formula & symmetry & system & theory & VBM depth below vacuum [eV] \\
\hline
Y$_2$SeS$_2$(1 0 0) & Pnma & - & r2SCAN+rVV10 & 5.8 \\
Cd$_4$ZnTe$_5$(11$\bar{2}$0) & R3m & - & r2SCAN+rVV10 & 5.5 \\
TlScS$_2$(0001) & P6$_3$/mmc & - & r2SCAN & 4.3 \\
TlBi2F7 & P21/c & (011) surface & r2SCAN & 7.5 \\
Hg5Te4S & R3m & (11-20) surface & r2SCAN+rVV10 & 5.2 \\